DFT results

[DFT-PBE] TiSi2O6 (C222), -1.6% [010] uniaxial strain: unit-cell parameter a = 5.189 Å, b-axis lattice constant = 9.343 Å, lattice parameter c = 5.905 Å, ρ = 2.321 g cm⁻³, average nearest-neighbor distance = 1.649 Å, shortest Ti–X distance (X in the first shell) = 1.812 Å
[DFT-r2SCAN] Pb2ZrHfO6 (R3m), +0.8% uniaxial strain along [0001]: unit-cell parameter a = 5.856 Å, lattice parameter c = 14.69 Å, ρ = 8.906 g cm⁻³, average nearest-neighbor distance = 2.112 Å, average lateral strain = -0.189 %